First-principles data

According to HSE06-D3(BJ)//r2SCAN+rVV10, the etch step (*O)2Si(OH)2 + HF(g) + NH3(g) → (*O)SiF(OH)2 + *OH + NH3(g) (HF breaking the Si-O back bond, with NH3 as the proton's relay) on amorphous SiO<sub>2</sub> with a surface OH concentration of 4.1 × 10¹⁴ cm⁻² (starting geometry around one Si atom: Si-O bonds of 1.60, 1.63, 1.64 and 1.64 Å, in a cell of 1.45 nm²) (remark: not checked against measurements; a better way to the gas may need less; one patch of a glass that a learned potential made; one site of one small amorphous model; the surface is metastable, as it has a lower form) has a desorption energy of the gaseous product of 0.72 eV.